Simulation summary

## amorphous In-Ga-Zn-O (In:Ga:Zn = 3:2:1), O atom (bonded to 3 In and 1 Zn; 2.68 Å from the defect) at an O vacancy (charge 0; the missing O was bonded to 2 In and 1 Ga; nearest metals In at 1.7 Å, In at 1.9 Å, Ga at 2.6 Å, Ga at 3.1 Å and Ga at 3.4 Å)
LAK on r2SCAN geometries results
remark: such values missed their lab check; a learned potential made the glass
quadrupole coupling C_Q of ¹⁷O: -2.19 MHz